heterostructure of SiO₂ on 4H-SiC with (112̄0) substrate orientation, Si atom (bonded to 1 O at 1.65 Å and 3 C at 1.84 to 1.90 Å; 0.8 Å into the 4H-SiC from the interface) in a stack
functional: HSE06 ΔSCF
remark: atoms' shifts narrowly missed their lab check; one small model of the interface; the frozen core made Si's shifts 12% too large in test molecules
silicon 2p binding energy minus its average over the interior of the 4H-SiC: 0.58 eV

glassy InGaZnO₄, In atom (bonded to 5 O; to 6 O without the defect; 2.47 Å from the defect) at an O vacancy holding one H (charge -1; as H on metal; the missing O was bonded to 3 In and 1 Zn; nearest metals Zn at 1.6 Å, In at 2.0 Å, In at 2.3 Å, In at 2.5 Å and Ga at 3.6 Å)
functional: LAK on r²SCAN geometries
remark: such values missed their lab check, which had only other elements; a learned potential made the glass; metals trap two of the electrons, and in HSE06 such forms are almost never as stable as charge +1
quadrupole coupling constant C_Q of ¹¹⁵In: -209 MHz

(001) face of bare monoclinic HfO₂, ordered monolayer of the phosphonic acid C4H11O3P (R-PO(OH)2 → RPO3H* + H*, R = butyl, H* on a surface anion)
functional: BEEF-vdW on rev-vdW-DF2 geometries
remark: not checked against measurements; a small difference, which magnifies errors; at one density or more, includes a rearrangement of the surface; at one density or more, protons moved, so the layer isn't quite the equation's product
differential reaction energy per molecule from 2.53 to 3.79 molecules/nm² (negative = favorable): -2.2 eV

an isolated pair of neutral Sr and Ag atoms, lowest electronic state found, relative to the separate atoms
functional: scalar-relativistic Hartree-Fock
remark: not checked against measurements
pair potential V(r) at r = 2.2 Å: 2.414 eV
pair potential V(r) at r = 2.4 Å: 1.102 eV
pair potential V(r) at r = 2.6 Å: 0.345 eV

reaction Ti(N(CH3)2)2* → Ti(CH3NCH2)(N(CH3)2)* + H* on Si-terminated C49-TiSi2(021) (axes a < c < b)
functional: rev-vdW-DF2
remark: this method missed its lab check; the barrier may be too low, as DFT didn't follow the whole path
Ea from the adsorbed reactant: 0.84 eV

O₂/Cl/Si₀.₅Ge₀.₅(100)-(2×1) with 1 ML Cl, i.e. one Cl per surface dimer atom, molecular adsorbate, areal density 0.82 nm⁻²
functional: r²SCAN+rVV10
remark: one random arrangement of the alloy; at best metastable, as a reacted form is lower in r2SCAN+rVV10; a bond of the surface opens
min. d(O–Si), adsorbate O to surface Si: 1.67 angstrom
largest change in d(O–O) from the free to the adsorbed molecule: 0.302 angstrom

isolated neutral K–W atom pair, for the lowest-energy unrestricted determinant found
functional: scalar-relativistic r²SCAN
⟨S²⟩(R = 1.3 Å): 3.77
⟨S²⟩(R = 1.4 Å): 3.77
⟨S²⟩(R = 1.5 Å): 3.77
⟨S²⟩(R = 1.6 Å): 3.78
⟨S²⟩(R = 1.8 Å): 8.79
⟨S²⟩(R = 2 Å): 8.81

bare (111)-oriented copper surface, C atom (bonded to 4 C) of intact adsorbed tBuCOOH, adsorbate coverage of 1.14 per nm²
functional: r²SCAN on r²SCAN+rVV10 geometries
remark: the hole is probably overscreened in this small cell; a charge-transfer final state, so the main line may lie higher
Bader charge on C in the core-hole state, including the charge of the hole: -1.00 e
adsorbate Bader electron gain in the core-hole state (overstates charge transfer): 0.40

gas-phase reaction GeH3(NEt2) → GeH2 + HNEt2
functional: ωB97M(2)//PBE0-D3(BJ)
remark: not checked against measurements
reaction enthalpy at 298 K: 146.9 kJ mol⁻¹

splitting of Al(CH₃)F₂* into co-products AlF₂* and CH₃* on the (110) face of molybdenum
functional: harmonic transition-state theory on optB88-vdW//rev-vdW-DF2
remark: the same calculation in rev-vdW-DF2 missed its lab check on barriers; no saddle, as the path falls straight to the products
log10 of the forward rate constant in s⁻¹ at 200 °C: 10.5
log10 of the forward rate constant in s⁻¹ at 300 °C: 10.6
log10 of the forward rate constant in s⁻¹ at 400 °C: 10.8
log₁₀(k_−1/s⁻¹), reverse step, per site with θ = 1 for each reacting adsorbate, T = 300 °C: 9.1
log10 of the reactive uptake coefficient per gas-surface collision at T = 300 °C: 0.0

gaseous Si(SiH3)3⁺, singlet, cation of: tris(silyl)silicon
functional: ωB97X-D3(BJ)
Si-Si distance (center to ligand): 2.343 Å
smallest Si-Si-Si angle (at the central atom): 119 degrees
largest Si-Si-Si angle (at the central atom): 120 degrees

splitting of SiH(CH₃)₂* into co-products SiHCH₃* and CH₃* on the (111) face of nickel
functional: harmonic transition-state theory on rev-vdW-DF2
remark: this method missed its lab check on barriers
log10 of the forward rate constant in s⁻¹ at 200 °C: 6.1
log10 of the forward rate constant in s⁻¹ at 300 °C: 7.2
log10 of the forward rate constant in s⁻¹ at 400 °C: 7.9
log₁₀(k_−1/s⁻¹), reverse step, per site with θ = 1 for each reacting adsorbate, T = 300 °C: 6.9

Ru (0001), bare, reaction Ru(chd)(CO)3 → C9H7O3Ru* + H* (by C-H scission; Ru(chd)(CO)3 = tricarbonyl(1,3-cyclohexadiene)ruthenium) at a full inhibitor layer of ethanol (bound by EtOH → C2H5O* + ½ H2; 5.7 per nm²), less one molecule per cell,, slab cell with a surface area of 1.57 nm²
functional: optB88-vdW//r²SCAN+rVV10
remark: not checked against measurements; an unconfirmed saddle; the inhibitors move aside, over an unknown barrier
transition-state energy referenced to the reactants at infinite separation: 0.34 eV
activation barrier from the adsorbed state: 1.22 eV
inhibitor-induced shift in transition-state energy (inhibited minus uninhibited surface, each at its best site): 2.48 eV

TiO₂ in the rutile structure with Zr occupying 5 of the Ti sites in 8 formula units, single quasi-random configuration, unstressed, Imm2 (No. 44), undistorted rutile cell axes, a ≤ b
functional: r²SCAN+rVV10
remark: this method missed its lab check; the cell is polar, so this may be a frozen ferroelectric's response; undoped rutile TiO2 comes out much too soft
soft-mode frequency along the a axis: 178 cm⁻¹
polar soft-mode frequency ωSM along b: 178 cm⁻¹
c-axis soft-mode frequency: 181 cm⁻¹
fraction of the a-axis ionic permittivity due to the soft mode: 0.42
ratio of the soft-mode dielectric strength to the ionic permittivity along b: 0.42
c-axis soft-mode contribution normalized to the c-axis ionic dielectric constant: 0.22

gas-phase reaction CH2Cl2 → CHCl2 + H
functional: r²SCAN-D4//PBE0-D3(BJ)
bond dissociation energy at 298 K (as an enthalpy): 376.1 kJ mol⁻¹

Si (001) (2×1 phase, H-capped elsewhere), band of the scissor of AsH2 bonded to Ge (one mode per cell) at the reacting site after the step AsH3(g) → AsH2* + H* (at the two atoms of one dimer (bare Ge and bare Ge)), A_cell = 2.4 nm²
functional: rev-vdW-DF2
remark: the product may have lower forms
harmonic vibrational wavenumber ν̃: 944 cm⁻¹

rhombohedral perovskite lanthanum aluminate, H at an interstitial site, at the lowest point of the migration energy curve
functional: DFT-PBEsol
remark: rough, as the host's stress is far from linear; a rival form or path lies close; not checked against measurements
min eig(Pij), elastic dipole tensor, q = -1, EF − E_VBM = 0 (positive for expansion): -4.7 eV
second-largest principal value of the elastic dipole tensor Pij at q = -1 with the Fermi level at the valence band edge (positive sign for expansion): 11.8 eV
P_max(q = -1, EF = E_VBM), largest eigenvalue of the elastic dipole tensor (positive = expansion): 14.3 eV

tetragonal (P42/nmc) ZrO2, clamped to the polar phase's (001) plane at 0% biaxial strain, in its own lowest orientation
functional: DFT-PBEsol
remark: the same calculation in r2SCAN+rVV10 missed its lab check
average low-frequency dielectric constant at constant strain: 56.8
clamped static out-of-plane κ for a fourfold axis lying in the film plane: 76.4
lowest principal static dielectric constant at constant strain: 19.0
intermediate principal component of the static permittivity tensor (clamped): 74.9
largest principal low-frequency dielectric constant, clamped (fixed strain): 76.4

Si₄O₅N₂ with an amorphous structure, one CO2 molecule, bottleneck in one glass cell, saddle-point geometry, ring composition 6 Si + 1 N + 5 O, center-to-nearest-atom distance 1.97 Å in the unperturbed host, shortest contact r(C···O) = 2.43 Å
functional: r²SCAN+rVV10
remark: a learned potential made the glass; for the intact gas, which may also react with the glass
7th highest harmonic eigenfrequency of the guest with the glass immobilised: 220 cm⁻¹
8th highest harmonic eigenfrequency of the guest with the glass immobilised: 160 cm⁻¹

zinc-blende silicon carbide, Cd substitutional on C, defects of charge +4 at 1×10²⁰ cm⁻³, 300 K, single-mode relaxation time approximation, no scattering by free electrons or holes
functional: PBEsol (partly with r²SCAN force constants) + T-matrix and Boltzmann transport
remark: the same calculation in r2SCAN missed its lab check on dopants that give free carriers; the defect's scattering is probably a little low; from a small supercell, whose images affect the defect strongly
frequency below which phonons contribute 50% of κL: 5.0 THz
phonon MFP Λ at κ_cum/κL = 50%: 220 nm

N vacancy near the heterointerface of Al₀.₂₅Ga₀.₇₅N grown pseudomorphically on GaN(0001), 4.1 Å into the Al0.25Ga0.75N from interface 2, the N face, (000-1), of GaN against Al0.25Ga0.75N, at a site bonded to 1 Al + 3 Ga
functional: hybrid DFT (HSE06)
remark: one site in one model
total spin moment in charge state +3: 0.00 μ_B
d_min(Ga–Ga) across the vacancy, q = +3: 3.92 angstrom

Sm:HfO₂ in the antipolar Pbca phase, 6.25 cation% Sm, with compensating V_O on 1.56% of O sites, fully relaxed, single Hf₃₀Sm₂O₆₃ SQS
functional: r²SCAN+rVV10
effective coordination number of Sm: 6.9
mean interatomic distance from Sm to its bonded neighbors: 2.337 angstrom
effective coordination number of Hf: 6.7
mean interatomic distance from Hf to its bonded neighbors: 2.128 angstrom
effective coordination number of O: 3.4
mean interatomic distance from O to its bonded neighbors: 2.133 angstrom

GeS₂ with an amorphous structure, reaction Ge-S + H2O → Ge-OH + H-S of one molecule with one Ge-S bond, a single typical 2.23 Å bond between the attacked Ge (bound to 4 S) and the leaving S (bound to 2 Ge, bond angle 109°)
functional: r²SCAN+rVV10
remark: a learned potential made the glass; rough, as the saddle's unstable mode wasn't resolved
change in zero-point energy from the isolated gas molecule and empty glass to the transition state: 0.03 eV

amorphous Si₃N₄, surface groups: 4.3 NH₂/nm² + 4.3 NH/nm², reaction [C2H3O2]* + Mo(cht)(CO)3 → [C2H3O2]Mo(cht)(CO)2* + CO (Mo(cht)(CO)3 = tricarbonyl(cycloheptatriene)molybdenum) at a full inhibitor layer of acetic acid (bound by AcOH + NH2* → C2H3O2* + NH3; 4.3 per nm²), slab cell with a surface area of 1.16 nm²
functional: r²SCAN+rVV10
remark: not checked against measurements; its edge-sharing tetrahedra may be unusually reactive; one patch of a glass that a learned potential made; the slab has a lower form
adsorbed-product state energy with respect to the isolated reactants: 0.60 eV
overall reaction energy, separated reactants to separated products: 0.80 eV